Calculated properties

compound, symmetry, case, functional, result
Hf2TiN2, R-3m, -, OFR2, density of states within about 0.2 eV of the Fermi energy 0.453 states/eV per atom
VPd2Pt, P4/mmm, -, HSE06, density of states within about 0.2 eV of the Fermi energy 0.419 states/eV per atom; spin polarization near the Fermi level 29.81 %; largest local spin magnetic moment μ_spin 1.719 μB
HfNiCu, I4mm, -, PBEsol, density of states within about 0.2 eV of the Fermi energy 0.396 states/eV per atom; average Fermi velocity 4.794 10⁵ m/s; Hill shear modulus 63.99 GPa; E_VRH 170.0 GPa; elastic constant C11 210.8 GPa; elastic constant C12 151.2 GPa
Sc2ZrN2, R-3m, -, r2SCAN, "density of states within about 0.2 eV of the Fermi energy 0.479 states/eV per atom; intraband plasma frequency ω_p (E ∥ ab) 3.136 eV; bulk resistivity × MFP, directional mean 21.41 10⁻¹⁶ Ω m²; in-plane ρλ product 17.26 10⁻¹⁶ Ω m²; ρλ product along [001] 41.23 10⁻¹⁶ Ω m²"
LuCuCd, P6_3/mmc, -, MS0, density of states within about 0.2 eV of the Fermi energy 0.597 states/eV per atom
La2ZnO2, I4/mmm, -, LDA, density of states within about 0.2 eV of the Fermi energy 0.566 states/eV per atom
Ti4CuAl5, P-6m2, -, PBEsol, density of states within about 0.2 eV of the Fermi energy 0.928 states/eV per atom; Hill shear modulus 51.43 GPa; E_VRH 134.1 GPa; elastic constant C11 151.8 GPa; elastic constant C12 96.89 GPa; elastic constant C13 73.37 GPa
IrCo7, Fm-3m, lattice fixed to that of IrRh7, optB86b-vdW, density of states within about 0.2 eV of the Fermi energy 1.464 states/eV per atom; spin polarization near the Fermi level -74.09 %; largest local spin magnetic moment μ_spin 1.905 μB
PdNiO2, R-3m, -, PBEsol, density of states within about 0.2 eV of the Fermi energy 0.642 states/eV per atom; average Fermi velocity 2.989 10⁵ m/s
Sr2PtPd3, R-3m, -, r2SCAN+SOC, density of states within about 0.2 eV of the Fermi energy 0.466 states/eV per atom
Mg3ScS4, Cmmm, -, PBEsol, density of states within about 0.2 eV of the Fermi energy 0.338 states/eV per atom
PtRhB2, I-4m2, at 4.5 GPa, PBEsol, density of states within about 0.2 eV of the Fermi energy 0.482 states/eV per atom; average Fermi velocity 4.741 10⁵ m/s
TiCuAl, Imma, -, BEEF-vdW, density of states within about 0.2 eV of the Fermi energy 0.727 states/eV per atom; spin polarization near the Fermi level -9.19 %; largest local spin magnetic moment μ_spin 0.777 μB
Hf2VPt, Fm-3m, -, r2SCAN, "density of states within about 0.2 eV of the Fermi energy 0.944 states/eV per atom; average Fermi velocity 2.937 10⁵ m/s; spin polarization near the Fermi level -28.54 %; largest local spin magnetic moment μ_spin 1.795 μB; isotropically averaged Drude plasma energy 3.848 eV; bulk resistivity × MFP, directional mean 11.37 10⁻¹⁶ Ω m²"
ZrV3N4, I4/mmm, -, LDA, density of states within about 0.2 eV of the Fermi energy 0.869 states/eV per atom
HfMoSe2Te2, P-6m2, on the lattice of TiMoSe2Te2, rVV10, density of states within about 0.2 eV of the Fermi energy 0.616 states/eV per atom
ZrPSe, Immm, -, PBEsol, density of states within about 0.2 eV of the Fermi energy 0.139 states/eV per atom; Hill shear modulus 76.92 GPa; E_VRH 189.5 GPa; Poisson's ratio (Hill) 0.232; polycrystalline longitudinal sound velocity 6.075 km s⁻¹; aggregate shear-wave velocity V_S 3.589 km s⁻¹
Zr2VB4, Immm, lattice fixed to that of Ta2VB4, SCAN, density of states within about 0.2 eV of the Fermi energy 0.353 states/eV per atom
LiBaAgVSe4, I-4, -, PBEsol+SOC, density of states within about 0.2 eV of the Fermi energy 0.447 states/eV per atom; largest local spin magnetic moment μ_spin 1.076 μB; largest magnitude of the atomic orbital moment μ_L 0.018 μB
Zr4CdSiC2, P-6m2, lattice fixed to that of Zr4InSiC2, LDA, density of states within about 0.2 eV of the Fermi energy 0.533 states/eV per atom
Y2RhAuAl4, Amm2, -, MS2, density of states within about 0.2 eV of the Fermi energy 0.409 states/eV per atom
Lu2InSe, R-3m, -, MS-PBEl, density of states within about 0.2 eV of the Fermi energy 0.423 states/eV per atom; average Fermi velocity 5.536 10⁵ m/s
ZnLaNi2As2, P-3m1, -, BLYP, density of states within about 0.2 eV of the Fermi energy 0.736 states/eV per atom
rock-salt SiC, Fm-3m, -, HSE06, density of states within about 0.2 eV of the Fermi energy 0.070 states/eV per atom